Compound & Symmetry & System & Functional & Remark & Result \\
\hline
LaHg$_2$ & P6/mmm & (11$\bar{2}$0) surface, 10.0 Å film & DFT-r2SCAN & - & density of states within about 0.2 eV of the Fermi level 0.882 states/eV per atom \\
BaRhPdSb$_2$ & - & (100)-oriented film, about 9 Å thick (on the ordered crystal's own axes), with Ni for the outermost Rh & DFT-HSE06 & doubtful & density of states within about 0.2 eV of the Fermi level 0.404 states/eV per atom \\
NbW4Mo & C2/m & - & DFT (LDA) & - & density of states within about 0.2 eV of the Fermi level 0.419 states/eV per atom \\
Sc$_3$GeS$_2$ & P$\bar{3}$m1 & (11$\bar{2}$0) surface, 3.7 Å film & DFT (LDA) & - & density of states within about 0.2 eV of the Fermi level 0.525 states/eV per atom \\
MnFe4 & Fmmm & - & DFT-r2SCAN & - & density of states within about 0.2 eV of the Fermi level 0.634 states/eV per atom; spin polarisation near the Fermi level 13.51 %; largest spin moment on one atom 2.526 μB \\
TiNbNi$_2$Zn$_2$ & - & (10$\bar{1}$0)-oriented film, about 15 Å thick, with Pt for the outermost Ni & SG4 & - & density of states within about 0.2 eV of the Fermi level 0.704 states/eV per atom \\
CaHfNi2 & P4/mmm & - & DFT-HSE06 & - & density of states within about 0.2 eV of the Fermi level 0.434 states/eV per atom; mean Fermi velocity 5.930 10⁵ m/s \\
Ta$_2$Ni$_3$Al & P6$_3$/mmc & (10$\bar{1}$0) surface, 4.2 Å film & DFT-PBEsol & - & density of states within about 0.2 eV of the Fermi level 1.335 states/eV per atom \\